At the r2SCAN+rVV10 level, the reaction O-H* + O-Ta(NMe2)4* → (O)2Ta(NMe2)3* + HNMe2 (later ligand exchange; following O-H* + Ta(NMe2)5 → O-Ta(NMe2)4* + HNMe2; the grafted Ta is bonded to one O and one OH of the surface) on amorphous Ta₂O₅ with 4.7 OH/nm² (1.27 nm² surface cell) (remark: one patch of a glass that a learned potential made) shows a TS distance between the H and N atoms that become bonded of 1.64 Å, a d(O–H) at the TS (bond cleaved) of 1.05 Å, a d(Ta–N) at the TS (bond cleaved) of 2.15 Å and a lower bound on the size of the imaginary frequency along the reaction coordinate at the TS of 56 1/cm.
According to r2SCAN+rVV10, the reaction O-H* + SiH3(NiPr2) → O-SiH3* + HNiPr2 (first ligand exchange) on OH-terminated 4H-SiC(0001) (one OH per surface Si) (0.98 nm² surface cell) (remark: on the hexagonally stacked one of this polytype's two terraces) has a TS distance between the H and N atoms that become bonded of 1.21 Å, a TS distance between the Si and O atoms that become bonded of 2.99 Å, a d(O–H) at the TS (bond cleaved) of 1.35 Å, a d(Si–N) at the TS (bond cleaved) of 1.82 Å and a lower bound on the size of the imaginary frequency along the reaction coordinate at the TS of 568 1/cm.
At the r2SCAN+rVV10 level, the reaction O-H* + TiCp(NMe2)3 → O-Ti(C5H5)(NMe2)2* + HNMe2 (first ligand exchange) on hydroxylated α-Al₂O₃(0001) (15.3 bridging OH nm⁻²) (1.37 nm² supercell) shows a saddle-point distance R(H···N) of the bond formed in the reaction of 1.28 Å, a saddle-point distance R(Ti···O) of the bond formed in the reaction of 2.18 Å, a TS bond length of the scissile O-H bond of 1.21 Å, a TS bond length of the scissile Ti-N bond of 2.14 Å and a lower limit for the imaginary reaction-coordinate frequency of the activated complex of 653 1/cm.
According to r2SCAN+rVV10, the reaction O-Ga(NMe2)2* + H2O → O-Ga(NMe2)(OH)* + HNMe2 (co-reactant's ligand exchange; following O-H* + Ga(NMe2)3 → O-Ga(NMe2)2* + HNMe2; the grafted Ga is bonded to one O and one OH of the surface) on hydroxylated wurtzite ZnO(0001) (5.6 bridging OH nm⁻²) (1.08 nm² surface cell) (remark: the polar slab has an unscreened field) has a TS distance between the H and N atoms that become bonded of 1.29 Å, a TS distance between the Ga and O atoms that become bonded of 2.19 Å, a d(O–H) at the TS (bond cleaved) of 1.22 Å, a d(Ga–N) at the TS (bond cleaved) of 2.02 Å and a lower bound on the size of the imaginary frequency along the reaction coordinate at the TS of 883 1/cm.
According to r2SCAN+rVV10, the reaction O-Co(iPr-amd)* + NH3 → O-Co(NH2)* + HiPr-amd (co-reactant's ligand exchange; following O-H* + Co(iPr-amd)2 → O-Co(iPr-amd)* + HiPr-amd; the grafted Co is bonded to one O and one OH of the surface; iPr-amd = N,N'-diisopropylacetamidinato) on α-cristobalite SiO₂(101) terminated by 4.9 non-geminal single silanol groups per nm² (1.63 nm² surface cell) (remark: the reference surface isn't in its lowest form; the reference surface relaxed to a lower form) has a TS distance between the H and N atoms that become bonded of 1.26 Å, a TS distance between the Co and N atoms that become bonded of 1.96 Å, a d(N–H) at the TS (bond cleaved) of 1.34 Å, a TS bond length of the shorter of the two Co–N bonds that are cleaved of 1.99 Å, a transition-state interatomic distance of the Co–N bond broken in the reaction, larger of two values of 2.80 Å and a lower bound on the size of the imaginary frequency along the reaction coordinate at the TS of 1069 1/cm.
According to r2SCAN+rVV10, the reaction Si-H* + Fe(iPr-amd)2 → Si-Fe(iPr-amd)* + HiPr-amd (ligand exchange on a hydrogen-ended surface; iPr-amd = N,N'-diisopropylacetamidinato) on H-passivated Si(100)-(2×1), each dimer atom bonded to one H (1.18 nm² surface cell) (remark: crowded by its periodic images) has a TS distance between the H and N atoms that become bonded of 1.56 Å, a TS distance between the Fe and Si atoms that become bonded of 2.85 Å, a d(Si–H) at the TS (bond cleaved) of 1.70 Å, a TS bond length of the shorter of the two Fe–N bonds that are cleaved of 1.97 Å, a transition-state interatomic distance of the Fe–N bond broken in the reaction, larger of two values of 2.91 Å and a lower bound on the size of the imaginary frequency along the reaction coordinate at the TS of 936 1/cm.